1. near-interface Si_Hf in an a-HfO2/a-In3GaZn2O8 stack, at a depth of 1.5 Å in amorphous HfO2 from interface 1, 6-fold coordinated by O: HISS (remark: one site in one model; shallow levels aren't counted) most stable charge state over the full EF range of the a-In3GaZn2O8 bandgap 0.00 e